- baddeleyite-type HfO2, N_i, net spin 0 μB at charge +1 and 1 μB at charge 0, in a metastable form at charge +1: HSE ΔQ (+1/0) 7.14 amu^½ Å, largest atomic displacement between the +1 and 0 charge states 0.95 Å